| Formula | Case | Method | Remark | Integrated IR absorption intensity per cell, polarised along the surface normal [km/mol] |
|---|---|---|---|---|
| Q³ α-cristobalite SiO2(101) surface (4.9 SiOH nm⁻²) | band of the Si-O stretch of O bonded to Mo and Si (one mode per cell) at the reacting site after the step O-MoOCl3* + H2O → O-MoOCl2(OH)* + HCl (earlier: MoOCl4 binds at O-H and loses Cl as HCl), 1.6 nm² cell | rev-vdW-DF2 | not checked against measurements; the product may have lower forms | 100 |